DFT results

1. alpha-gallium nitride, interstitial rhodium, charge +2, spin 1/2, about Cs symmetry, nucleus: Rh with 6 N at 2.15 to 2.41 Å and 6 Ga at 2.29 to 2.72 Å, part of the defect and with the most spin: HSE06 (remark: transition-metal guests' couplings missed their lab check; the orbital term is left out, and may be large) ¹⁰³Rh principal hyperfine coupling of smallest magnitude -4.87 MHz, intermediate-magnitude principal value of the ¹⁰³Rh hyperfine tensor 58.5 MHz, largest-magnitude principal value of the ¹⁰³Rh hyperfine tensor 61.0 MHz, core-polarization part of the isotropic ¹⁰³Rh hyperfine coupling 13.9 MHz